| Crystal | Symmetry | System | Functional | Remark | Result |
|---|---|---|---|---|---|
| Ni | Fm-3m, no. 225 | (111)-layered antiferromagnetic order | DFT-PBE | doubtful | D(E) averaged from about 0.4 eV below to about 0.4 eV above EF 2.099 states/eV per atom |
| hafnium zirconium niobium oxide Hf2ZrNbO8 | P2, no. 3 | - | SCAN | doubtful | D(E) averaged from about 0.4 eV below to about 0.4 eV above EF 0.324 states/eV per atom |
| tantalum tungsten molybdenum selenide TaWMo2Se8 | Pmm2, no. 25 | - | DFT (LDA) | - | D(E) averaged from about 0.4 eV below to about 0.4 eV above EF 0.249 states/eV per atom |
| gold gallium sulfide AuGaS2 | P-6m2, no. 187 | lattice fixed to that of AuGaSe2 | PBE+D3 | - | D(E) averaged from about 0.4 eV below to about 0.4 eV above EF 0.611 states/eV per atom |
| PdNi3GeSi | Pmma, no. 51 | under 6 GPa pressure | DFT-PBE | - | D(E) averaged from about 0.4 eV below to about 0.4 eV above EF 0.557 states/eV per atom |
| RuPtCu2Al8 intermetallic | C222, no. 21 | -1.5% biaxial strain parallel to (001) | DFT-PBEsol | - | D(E) averaged from about 0.4 eV below to about 0.4 eV above EF 0.415 states/eV per atom; energy difference ΔE with respect to the unstrained lattice 4.698 meV per atom; mean in-plane stress σ∥ (positive = tensile) -3.533 GPa |
| Al2NCl | P3m1, no. 156 | lattice fixed to that of Ga2NCl | optB88-vdW | doubtful | D(E) averaged from about 0.4 eV below to about 0.4 eV above EF 0.103 states/eV per atom |
| W4Mo2Ir3Ag3 intermetallic | Pm, no. 6 | (001)-plane biaxial strain: -3%, cell clamped out of plane | DFT-r2SCAN | - | D(E) averaged from about 0.4 eV below to about 0.4 eV above EF 0.560 states/eV per atom; energy difference ΔE with respect to the unstrained lattice 62.94 meV per atom; mean in-plane stress σ∥ (positive = tensile) -23.30 GPa |
| Mn2PBr | Cm, no. 8 | uniaxial [100] strain of +2%, laterally clamped | DFT-PBEsol | - | D(E) averaged from about 0.4 eV below to about 0.4 eV above EF 0.389 states/eV per atom; max. atomic spin moment ms 3.722 μB |
| ordered W0.75Mo0.25 | C2/m, no. 12 | R-3m configuration | SCAN | - | D(E) averaged from about 0.4 eV below to about 0.4 eV above EF 0.479 states/eV per atom |
| WTeO6 | Pmmn, no. 59 | - | DFT (LDA) | doubtful | D(E) averaged from about 0.4 eV below to about 0.4 eV above EF 0.190 states/eV per atom |
| platinum palladium nickel silicide PtPd2NiSi4 | Pm, no. 6 | - | DFT-r2SCAN | - | D(E) averaged from about 0.4 eV below to about 0.4 eV above EF 0.265 states/eV per atom |
| GeCTe4 | C2 | at 3 GPa | DFT-PBE | - | D(E) averaged from about 0.4 eV below to about 0.4 eV above EF 0.379 states/eV per atom |
| lanthanum thorium tungsten boride LaThW2B8 | Amm2, no. 38 | -0.75% biaxial strain parallel to (001) | r2SCAN+D3(BJ)-ATM+SOC | - | D(E) averaged from about 0.4 eV below to about 0.4 eV above EF 0.226 states/eV per atom; energy difference ΔE with respect to the unstrained lattice 2.035 meV per atom; mean in-plane stress σ∥ (positive = tensile) -4.003 GPa |
| niobium carbide Nb5C6 | P6_3/mcm, no. 193 | lattice fixed to that of Nb5N6 | optB88-vdW | - | D(E) averaged from about 0.4 eV below to about 0.4 eV above EF 0.389 states/eV per atom |
| niobium tungsten molybdenum silicide NbW2MoSi8 | P2/m, no. 10 | -0.5% biaxial strain parallel to (010) | DFT-PBE | - | D(E) averaged from about 0.4 eV below to about 0.4 eV above EF 0.206 states/eV per atom |
| hafnium tungsten nitride HfWN2 | P-6, no. 174 | - | DFT-r2SCAN | - | D(E) averaged from about 0.4 eV below to about 0.4 eV above EF 0.150 states/eV per atom |
| Ti3NO3 | R-3m, no. 166 | - | DFT (LDA) | - | D(E) averaged from about 0.4 eV below to about 0.4 eV above EF 0.525 states/eV per atom |
| cobalt nickel silicide CoNi4Si10 | R-3m, no. 166 | - | DFT-PBEsol | - | D(E) averaged from about 0.4 eV below to about 0.4 eV above EF 0.238 states/eV per atom |
| tungsten titanium oxide WTi3O8 | C2/m, no. 12 | +0.75% biaxial strain parallel to (010) | DFT (LDA) | - | D(E) averaged from about 0.4 eV below to about 0.4 eV above EF 0.465 states/eV per atom; max. atomic spin moment ms 0.000 μB |
| gallium antimonide GaSb2 | Pa-3, no. 205 | - | optB88-vdW | doubtful | D(E) averaged from about 0.4 eV below to about 0.4 eV above EF 0.619 states/eV per atom |
| hafnium titanium aluminum nitride HfTi3AlN3 | P-6m2, no. 187 | +2% [11-20] uniaxial strain | DFT-PBE | - | D(E) averaged from about 0.4 eV below to about 0.4 eV above EF 0.293 states/eV per atom |
| palladium antimonide Pd3Sb | I-4, no. 82 | - | DFT-PBEsol | - | D(E) averaged from about 0.4 eV below to about 0.4 eV above EF 0.384 states/eV per atom |
| hafnium zirconium tantalum nitride HfZr2TaN4 | P3m1, no. 156 | -0.5% biaxial strain parallel to (0001) | DFT-PBEsol | - | D(E) averaged from about 0.4 eV below to about 0.4 eV above EF 0.320 states/eV per atom |
| hafnium zirconium nitride HfZr5N6 | P2/m, no. 10 | - | DFT-PBE | - | D(E) averaged from about 0.4 eV below to about 0.4 eV above EF 0.317 states/eV per atom |
| cobalt nickel silicide CoNiSi4 | R-3m, no. 166 | -2% biaxial strain parallel to (10-10) | DFT-PBEsol | - | D(E) averaged from about 0.4 eV below to about 0.4 eV above EF 0.197 states/eV per atom; energy difference ΔE with respect to the unstrained lattice 10.83 meV per atom; mean in-plane stress σ∥ (positive = tensile) -6.999 GPa |
| 4Hb-TaSe2 | - | -3.6% biaxial strain parallel to (0001) | DFT-r2SCAN | - | D(E) averaged from about 0.4 eV below to about 0.4 eV above EF 0.471 states/eV per atom |
| tantalum tungsten boride Ta6WB7 | C2/m, no. 12 | - | DFT-PBEsol | - | D(E) averaged from about 0.4 eV below to about 0.4 eV above EF 0.225 states/eV per atom |
| NbW2MoSe8 | Pmm2 | +3% uniaxial strain along [001], other dimensions held | GFN1-xTB (tight binding) | - | D(E) averaged from about 0.4 eV below to about 0.4 eV above EF 0.303 states/eV per atom; energy difference ΔE with respect to the unstrained lattice 7.260 meV per atom; uniaxial stress σ (positive in tension) 3.910 GPa |
| Mn3IrCu2Al6 intermetallic | P2/m, no. 10 | under 4.5 GPa pressure | DFT (LDA) | - | D(E) averaged from about 0.4 eV below to about 0.4 eV above EF 0.526 states/eV per atom; electron spin polarization in an energy window around EF -33.34 %; max. atomic spin moment ms 1.939 μB |
| ordered Al0.5In0.5As | P3m1, no. 156 | - | DFT-PBE | - | D(E) averaged from about 0.4 eV below to about 0.4 eV above EF 0.210 states/eV per atom |
| yttrium carbide Y2C3 | I-43d, no. 220 | (001)-plane biaxial strain: +2.25%, cell clamped out of plane | DFT-PBEsol | - | D(E) averaged from about 0.4 eV below to about 0.4 eV above EF 0.364 states/eV per atom; energy difference ΔE with respect to the unstrained lattice 12.28 meV per atom; mean in-plane stress σ∥ (positive = tensile) 6.617 GPa |